Simulation summary

[r²SCAN+rVV10] Ba2AcN2Cl in Cm, #8: lowest optical phonon frequency ω_opt(Γ) = 30 cm-1, highest zone-centre vibrational frequency including the LO shift = 449 cm-1, average polar-mode frequency ⟨ω⟩ = 37 cm-1
[r²SCAN] KNaTeS2 in Cmc21, #36: calculated E_gap = 1.24 eV
[r²SCAN] Mg3B16 in Pm: E_f = -0.04 eV/atom
[r²SCAN] NaAgAl in Cmcm: total magnetic moment per atom = 0.00 Bohr magnetons per atom
[LDA] CaCl2 in Fd-3m: theoretical density = 2.16 g/cm3 [measured: CaCl2 (hydrophilite, Pnnm): density 2.15 g/cm³]
[r²SCAN] Ir2NbGa in I4/mmm, #139: phonon-limited resistivity at room temperature along the most conductive direction (r2SCAN) = 15.74 uOhm cm, maximum-to-minimum directional resistivity ratio from the r²SCAN functional = 4.12, r2SCAN electron-phonon resistivity at 77 K in the Ziman approximation = 5.95 uOhm cm, r2SCAN relative temperature coefficient of the electron-phonon resistivity, d(ln ρ)/dT, at room temperature = 0.351 % per K, electron transport lifetime τ_tr at room temperature (Drude model, r2SCAN) = 13.5 fs, unscreened plasma frequency ω_p from the r²SCAN functional = 3.38 eV
[r²SCAN] Ti2InB2 in P-6m2, #187: phonon-limited resistivity at room temperature along the most conductive direction (r2SCAN) = 11.05 uOhm cm, maximum-to-minimum directional resistivity ratio from the r²SCAN functional = 2.88, r2SCAN electron-phonon resistivity at 77 K in the Ziman approximation = 1.29 uOhm cm, r2SCAN relative temperature coefficient of the electron-phonon resistivity, d(ln ρ)/dT, at room temperature = 0.42 % per K, electron transport lifetime τ_tr at room temperature (Drude model, r2SCAN) = 25.3 fs, unscreened plasma frequency ω_p from the r²SCAN functional = 3.70 eV
[r²SCAN+rVV10] KMgPO4 in Pna21, #33: theoretical density = 2.67 g/cm3, formation energy with respect to competing phases = 6 meV per atom, atomization energy per atom = 5.27 eV/atom
[HSE] HgBe2S3 in Cmc21, #36: total magnetic moment per atom = 0.00 Bohr magnetons per atom
[r²SCAN+rVV10] LaHI2 in R3m, #160: theoretical density = 5.45 g/cm3, formation energy with respect to competing phases = -70 meV per atom, atomization energy per atom = 3.88 eV/atom
[r²SCAN, for the best-conducting or the mean polarisation] Ca3GaN in Pm-3m, #221 (remark: above a zero of ε1 at 1.50 eV that is too damped to count): energy ħω_pl of the lowest plasma resonance (highest-conductivity or mean polarisation) = 7.02 eV
[r²SCAN+rVV10] Pa2CS3 in Pccm: theoretical density = 8.18 g/cm3, atomization energy per atom = 6.61 eV/atom, density of states at the Fermi level = 0.029 per eV per atom